When tin at the carbon position (Sn_C) in 4H-silicon carbide (4H, hexagonal C site, charge state +1, 1 unpaired electron) is calculated with PBEsol (remark: rough, as its electronic state depends on the k-points), the d(Sn–Si) to the closest Si atom is 2.30 angstrom, the interatomic distance r_Sn–Si (2nd nearest Si) is 2.31 angstrom and the 3rd to 4th shortest Sn–Si interatomic distance is 2.31 angstrom.